First-principles data

dicesium selenide [P63/mmc, hexagonal], under 0.5 GPa / LDA / mean atomic volume 36.9 Å³ per atom
ordered Hf0.75Zr0.25O2 [P-43m, cubic] / revPBE / formation enthalpy -3.30 eV per atom